1. MgCdSe2 (space group P-4m2): WC m_h* (harmonic average over directions) 0.317 m_e
2. LiTlCl4 (space group C2/m): r²SCAN+D3(BJ) (remark: doubtful) m_h* (harmonic average over directions) 2.905 m_e
3. Ba2MgF6 (space group P-3m1, no. 164): DFT (PBEsol) m_h* (harmonic average over directions) 1.589 m_e, Voigt–Reuss–Hill shear modulus 36.98 GPa, Hill-averaged Young's modulus 95.75 GPa, C11 126.6 GPa, C12 45.62 GPa
4. B-vanadium pentoxide (space group C2/c, no. 15): r2SCAN meta-GGA m_h* (harmonic average over directions) 1.805 m_e